Calculated properties

With r2SCAN, we obtain for B on Si's site with added H near the interface of SiO2 on Si0.75Ge0.25(001) strained to Si (3.5 Å into the Si0.75Ge0.25 from interface 1) (remark: one site in one model; one charge is only metastable; its depth differs with its charge; the same calculation in HSE06 missed its lab check) an E_t − E_v (-1/-2), Si0.75Ge0.25 of 1.09 eV.

Calculations on a Si vacancy with added 2 H near the interface of pseudomorphic Si0.75Ge0.25 on Si(001) (3.4 Å into the Si from interface 1) with r2SCAN (remark: one site in one model; the same calculation in HSE06 missed its lab check) yield an E_t − E_v (0/-1), Si0.75Ge0.25 of 0.39 eV.